Calculated properties

crystal & system & theory & mass-weighted atomic displacement between the relaxed 0 and -1 charge states [amu^½ Å] & largest atomic displacement between the 0 and -1 charge states [angstrom] \\
\hline
m-HfO$_{2}$ & Nb substitutional on Hf adjacent to a vacant O site, 4-coordinate O site, mean O–Hf bond length 2.20 Å, spin-only moments 1 μB (charge 0) and 2 μB (charge -1) & HSE06 & 1.56 & 0.10 \\